{"compound": "tetragonal SrTiO₃", "system": "La_Sr, charge +1, atom: Sr with 12 O at 2.64 to 2.90 Å, 3.9 Å from the defect", "method": "DFT-r2SCAN", "net Bader charge on Sr in the ground state [e]": 1.63, "Δq_Bader(Sr) relative to the pristine bulk [e]": 0.00}